Simulation summary

We ran rev-vdW-DF2 on Mo(PhEt) adsorbed on Mo(321) precovered with 13.2 O per nm² (1.67 nm² cell, PhEt: ethylbenzene) (remark: the layer has a lower arrangement that the search missed) and found that its Bader charge on the adsorbate (net) is 0.71 e, its change in work function due to adsorption is -1.13 eV and its upper end of the adsorbate's harmonic vibrational spectrum is 3122 cm⁻¹.
We ran rev-vdW-DF2 on BH₂/Ru(0001) precovered with hfac at a density of 1.3 nm⁻² (1.59 nm² cell, hfac: hexafluoroacetylacetonate) and found that its Bader charge on the adsorbate (net) is -0.15 e, its change in work function due to adsorption is -0.04 eV and its upper end of the adsorbate's harmonic vibrational spectrum is 1888 cm⁻¹.